DFT results

[VASP (PBE, half hole)] surface of H3CO–Si(O)(O)–Si–CH3 dimers at a strain of +1%: O 1s BE shift = 0.60 eV, Si 2p CLS (left atom) = 2.73 eV
[r2SCAN+rVV10] (0001)-oriented CsLaPt4 surface (No. 166), terminated at a different atomic plane: surface energy σ = 0.51 J/m^2
[PBE perturbation theory] LAU-type SiGeO4 with 2 CF2 bridges: index of refraction = 1.508
[r²SCAN] NaTlCdF6 (No. 44): net spin moment = 0.00 μB per atom
[r²SCAN] (211)-oriented CaLuPd2 surface (No. 225): surface energy σ = 1.08 J/m^2
[GGA-PBE] BaIr4B4 (No. 86): net spin moment = 0.00 μB per atom
[r2SCAN+rVV10] LiTl3Cl6 (No. 148): density = 5.39 g/cm3, E_compound − E_competing phases = 9 meV atom⁻¹, atomisation energy per atom = 2.96 eV per atom
[r²SCAN] ilmenite-type zinc metastannate (No. 148): density = 6.76 g/cm3, E_compound − E_competing phases = 55 meV atom⁻¹, atomisation energy per atom = 4.37 eV per atom
[HSE06] La2Pr2O4Se3 (No. 38) (remark: 4f levels left out): calculated smallest direct band-gap energy Eg,dir = 2.44 eV
[HSE06] KAcSbH (P4/nmm): calculated smallest direct band-gap energy Eg,dir = 0.31 eV
[GGA-PBEsol] +1% strained Si(111) with a mixed 2:1 I/OH termination: grafting energy E_graft = -0.603 eV per site
[r²SCAN] BaSrHgF6 (No. 156): calculated E_gap = 3.17 eV
[r²SCAN] Ta2Be (I4/mcm), (110) surface: surface energy σ = 3.15 J/m^2
[r²SCAN] ilmenite-type zinc metagermanate (No. 148), metal: Zn, role: anode: average discharge voltage to a 0.05 V cutoff vs. Zn metal = 0.25 V, Zn storage capacity down to 0.05 V = 576 mAh/g, volumetric change when discharged against zinc to a 0.05 V cut-off = 90 %
[r²SCAN] gamma1-Cu9Al4: enthalpy of formation = -0.23 eV per atom [measured: formation enthalpy = -294 kJ/mol (298 K)]
[r²SCAN] barium tetraborate (No. 31): enthalpy of formation = -2.81 eV per atom
[r2SCAN+rVV10] ScHf2Po3Te3 (No. 162): V/N = 31.8 Å3/atom
[r²SCAN] Ti2InB2 (P-6m2), (0001) surface: surface energy σ = 1.83 J/m^2
[VASP (PBE, half hole)] F–Si–Si–CN dimer with O inserted into the dimer bond: N 1s BE shift = -1.04 eV, Si 2p CLS (left atom) = 1.74 eV, Si 2p core-level shift of the right atom = 1.45 eV
[r2SCAN+rVV10] Zn(OH)2·H2O (No. 11): enthalpy of formation = -1.15 eV per atom
[GGA-PBEsol] ⅔ H + ⅓ Sb on Si(111): grafting energy E_graft = -0.271 eV per site
[r2SCAN+rVV10] Sr2PCl (No. 141): enthalpy of formation = -1.99 eV per atom
[HSE06+D3] zinc aluminum telluride (No. 82): net spin moment = 0.00 μB per atom
[RPBE] (110)-oriented Pd4P surface (No. 114): final-state energy EFS for CH4 dissociation (adjacent fragments, RPBE) = 0.87 eV
[r²SCAN] Cr2RuC2 (No. 63): net spin moment = 0.00 μB per atom
[r²SCAN] CuW3S4 (No. 2), non-spin-polarized: density = 9.01 g/cm3, atomisation energy per atom = 5.45 eV per atom, electronic DOS g(EF) = 0.613 per eV per atom
[r2SCAN+rVV10] Ca3NCl3 (No. 221): V/N = 21.9 Å3/atom
[r²SCAN] (112)-oriented HfMoGe surface (No. 62): surface energy σ = 2.15 J/m^2
[RPBE] (010)-oriented PdAsSe surface (No. 29): RPBE ΔE_ads(*C) = 4.55 eV, RPBE adsorption energy of CH3 = 1.30 eV, RPBE adsorption energy of C relative to that of CH3 = 3.25 eV
[our DFT code (r2SCAN)] diamond (C) doped with boron to 10^20 cm⁻³ at a growth temperature of 1500 °C: decimal logarithm of the hole number density per cubic centimetre = 19.54, acceptor level EA = 0.244 eV, log10 of the solid solubility limit in atoms/cm³ = 20.04, supersaturation Δμ = -0.0386 eV
[HSE06] Cd4SiTe6 (No. 9): calculated E_gap = 1.11 eV
[VASP (PBE)] Lu3Si5 on Si, doped to 2 × 10²⁰ cm⁻³: electron injection barrier = -0.00183 eV, depth of the Fermi level in the slab's own bands = 0.0018 eV, base-10 logarithm of the contact resistivity to n-type material = -9.25 Ω cm², decimal logarithm of the specific contact resistivity ρc on the p-doped semiconductor = -8.04 Ω cm²